Simulation summary

crystal  symmetry  method  result  measured
Mn$_{2}$NaRbO$_{4}$  Pmn2$_{1}$, no. 31  r²SCAN+U+rVV10  density 4.69 g/cm³; energy above competing phases 45 meV/atom  -
MnCr2O6  P42/mnm  DFT (PBE)  density 4.95 g/cm³; energy above competing phases 14 meV/atom; cohesive energy 5.25 eV/atom; states at Fermi level 0.35 per eV per atom  -
AgHg4O4F  P-1  r²SCAN+rVV10  density 10.59 g/cm³; energy above competing phases 3 meV/atom; cohesive energy 2.44 eV/atom  -
AsCl5  Pmmn  r²SCAN+rVV10  density 2.55 g/cm³; energy above competing phases 20 meV/atom; cohesive energy 2.26 eV/atom  -
Ru$_{2}$BaO$_{6}$  P6$_{3}$/mcm, no. 193  DFT (r2SCAN)  density 5.39 g/cm³; energy above competing phases -41 meV/atom; cohesive energy 5.19 eV/atom  -
Ta$_{3}$Ti$_{2}$C$_{4}$F  P$\bar{3}$m1, no. 164  r²SCAN+rVV10  density 10.38 g/cm³; energy above competing phases 10 meV/atom; cohesive energy 7.90 eV/atom; states at Fermi level 0.27 per eV per atom  -
Bi$_{5}$Br$_{9}$F$_{6}$  P3, no. 143  DFT (PBE)  density 5.58 g/cm³; energy above competing phases 55 meV/atom; cohesive energy 2.98 eV/atom  -
CuMnF4  Pmc21  r²SCAN+U  density 4.05 g/cm³; energy above competing phases 92 meV/atom; states at Fermi level 0.27 per eV per atom  -
Li5OBr3  Cmmm  DFT (PBE)  density 2.88 g/cm³; energy above competing phases 96 meV/atom; cohesive energy 3.27 eV/atom  -
Lu2AsH3  P-3m1  DFT (r2SCAN)  density 9.36 g/cm³; energy above competing phases 55 meV/atom; cohesive energy 4.06 eV/atom  -
AlTaB$_{4}$  P6/mmm, no. 191  DFT (r2SCAN)  density 7.90 g/cm³; energy above competing phases 46 meV/atom; cohesive energy 6.43 eV/atom; states at Fermi level 0.11 per eV per atom  -
rubidium lithium molybdate (RbLiMoO$_{4}$)  R3c, no. 161  DFT (r2SCAN)  density 3.19 g/cm³; energy above competing phases 7 meV/atom; cohesive energy 5.06 eV/atom  -
CsZrCl3  P-6m2  DFT (r2SCAN)  density 3.71 g/cm³; energy above competing phases 113 meV/atom; cohesive energy 4.05 eV/atom  -
triclinic magnesium pyroborate  -  DFT (r2SCAN)  density 2.92 g/cm³; energy above competing phases -21 meV/atom; cohesive energy 6.18 eV/atom  density 2.92 g/cm³ (triclinic)
OsTa$_{3}$  Fm$\bar{3}$m, no. 225  DFT (PBE)  density 17.96 g/cm³; energy above competing phases 63 meV/atom; cohesive energy 8.47 eV/atom; states at Fermi level 0.44 per eV per atom  -
cesium nitrite (CsNO$_{2}$)  Cm, no. 8  r²SCAN+rVV10  density 3.31 g/cm³; cohesive energy 3.84 eV/atom  CsNO2 (cubic, Pm-3m): density 3.5 g/cm³
UTi6P  Pm-3, #200  DFT (r2SCAN)  density 7.18 g/cm³; energy above competing phases 240 meV/atom; cohesive energy 4.86 eV/atom; states at Fermi level 1.00 per eV per atom  -
spinel cobalt rhodite  -  r²SCAN+U  density 7.04 g/cm³; energy above competing phases -44 meV/atom  -
CuMg2BSe4  Pc  r²SCAN+rVV10  density 4.31 g/cm³; energy above competing phases 80 meV/atom; cohesive energy 3.88 eV/atom  -
Ti$_{3}$C$_{2}$O$_{2}$  P$\bar{3}$m1, no. 164  r²SCAN+rVV10  density 4.45 g/cm³; cohesive energy 7.04 eV/atom; states at Fermi level 0.10 per eV per atom  -
CZTS (Cu$_{2}$ZnSnS$_{4}$)  I$\bar{4}$, no. 82  DFT (r2SCAN)  density 4.60 g/cm³; energy above competing phases 1 meV/atom; cohesive energy 3.62 eV/atom  density 4.49 g/cm³ (tetragonal)
TaBeBC  P4/nmm  DFT (PBE)  density 9.76 g/cm³; energy above competing phases 312 meV/atom; cohesive energy 6.70 eV/atom; states at Fermi level 0.24 per eV per atom  -
V$_{2}$CsOSe$_{2}$  P4/mmm, no. 123  r²SCAN+rVV10  density 5.36 g/cm³; energy above competing phases -107 meV/atom; cohesive energy 4.86 eV/atom; states at Fermi level 0.25 per eV per atom  -
LaPrFe2O6  Pmc21  r²SCAN+U  density 6.66 g/cm³; energy above competing phases 0 meV/atom  -